Task: estimate the DFT-HSE06 result for the Cu2SiSe3(110) surface in Cmc2_1 (top layer CuSiSe2, then Cu2Se2, from the bulk band edges).
Answer: E_vac − E_CBM 3.9 eV

Q: What does DFT-HSE06 give for the Ba3Sb2O(110) surface in Pbam (top layer Ba, then O, from the bulk band edges)?
A: The E_vac − E_CBM is 2.7 eV.

Q: What does r2SCAN+rVV10 give for the (100) surface plane of Au3F8 (gold fluoride) in P2_1/c (top layer F, then F, F and Au, from the bulk band edges)?
A: The E_vac − E_CBM is 7.1 eV.

Task: estimate the DFT-r2SCAN result for the (111) surface plane of Na5VO5 (sodium vanadium oxide) in Pbcm (top layer half a layer of Na4O2, then 2 Na, from the bulk band edges).
Answer: E_vac − E_CBM 1.1 eV